Calculated properties

crystal & symmetry & system & functional & result \\
\hline
Co3CuAl2 & P3m1 & at 4.5 GPa & DFT-LDA & DOS within ~0.2 eV of E$_F$ 0.975 states/eV per atom; spin polarization ratio near the Fermi energy -16.49 %; maximum local spin moment 0.992 μB \\
hexagonal intermetallic Rb$_4$KNaBi$_2$ & P$\bar{6}$m2, hexagonal & - & r²SCAN & ΔH$_f$ -0.5 eV atom⁻¹ \\